Computed values

At the GAM level, Mg2NiGaO6 [R3] (+0.5% biaxial strain in the (0001) plane) shows a density of states within about 0.2 eV of the Fermi level of 0.541 states/eV per atom, a spin polarisation near the Fermi level of -86.96 % and a largest spin moment on one atom of 0.196 μB. At the LDA level, VMoP2 [P63/mmc] shows a density of states within about 0.2 eV of the Fermi level of 0.508 states/eV per atom.